Simulation summary

Crystal; Space group; Theory; E_onset (direct absorption, α = 1/μm) [eV]; Computed absorption onset energy minus bandgap [eV]; E_onset (direct absorption, α = 10/μm) [eV]; Direct optical absorption coefficient α at λ = 589 nm [per μm]; Ideal PCE at 0.5 μm absorber thickness (direct transitions only) [%]
(P3N5H5Cl4)(P2O2NCl4); P-1; r²SCAN+rVV10 shifted to the HSE06 gap; 6.12; 0.57; 7.05; 0.00; 0.0
Ge2ON2; Cc; r²SCAN shifted to the HSE06 gap; 4.75; 0.50; 5.57; 0.00; 0.0